Computed values

formula & symmetry & system & theory & remark & result & expt. \\
\hline
indium bismuth tin sulfide (InBiSnS) & R3m, no. 160 & - & DFT (PBEsol) & - & atomic volume 31.2 Å3/atom & - \\
MgTi2Ir & Fm-3m & - & optPBE-vdW & - & electronic DOS in a window of about ±0.2 eV centered on the Fermi energy 1.109 states/eV per atom; mean Fermi speed 1.976 10⁵ m/s; shear modulus (VRH average) 35.12 GPa; polycrystalline Young's modulus (Hill) 97.40 GPa; single-crystal elastic constant C11 176.6 GPa; single-crystal elastic constant C12 126.9 GPa & - \\
vanadium selenide (V2Se) & P4/nmm, no. 129 & - & rev-vdW-DF2 & - & formation enthalpy -0.45 eV/atom & - \\
intermetallic Pd2AuSn2 & P-3m1, no. 164 & - & PET-OMat-S (machine-learned potential) & without LO-TO splitting & maximum zone-center phonon frequency (no LO-TO splitting) 161 cm^-1 & - \\
ordered Mg0.75Zn0.25Se & P-43m, no. 215 & - & PBEsol+D3(BJ) & - & hole effective mass m_h* harmonically averaged over directions 0.414 m_0 & - \\
AgPS & Pnma, no. 62 & - & HSE06 hybrid DFT & - & calculated direct band gap 1.115 eV & - \\
Hf4Mg2CN & P-3m1, no. 164 & on the lattice of Mg2Ti4CN & HSE12s & - & electronic DOS in a window of about ±0.2 eV centered on the Fermi energy 0.460 states/eV per atom & - \\
Ag4Al & Cmmm & - & PET-OMat-S (machine-learned potential) & - & formation enthalpy 0.03 eV/atom & - \\
Ga2B2AsSb3 & R3m & - & DFT-LDA & doubtful: it includes the strain energy of another functional's geometry & formation enthalpy 0.20 eV/atom & - \\
As3P & P-1, no. 2 & - & PBEsol+D3(BJ) & doubtful: it includes the strain energy of another functional's geometry & formation enthalpy 0.12 eV/atom & - \\
TiAsPO6F2 & P3m1, no. 156 & - & HSE06+D3 & - & calculated E_gap 4.16 eV & - \\
Cd3Al3Sb3S2O & Cm & - & DFT (PBEsol) & - & formation enthalpy -0.50 eV/atom & - \\
GaPSe4 & P-42c, no. 112 & at 1.5 GPa & DFT-LDA & - & calculated E_gap 1.14 eV & - \\
HfNbSi2C4 & P3m1 & - & rMS-RPBEl & - & atomic volume 12.8 Å3/atom & - \\
intermetallic Ti2TaMo3 & Cmmm, no. 65 & - & r2SCAN meta-GGA & without LO-TO splitting & maximum zone-center phonon frequency (no LO-TO splitting) 255 cm^-1 & - \\
bismuthinite (Bi2S3) & Pnma & - & DSH & - & calculated E_gap 2.01 eV & band gap = 1.3 eV (direct) \\